Simulation summary

[HSE06@PBE] HfSnSi2O8 (space group I-4m2), -3.6% biaxial strain in the (001) plane: calculated electronic band gap = 4.90 eV